Simulation summary

## GeSeS (Pmmn), 4 + 4 superlattice
r2SCAN+D3(BJ) results
median optical transition energy: 5.587 eV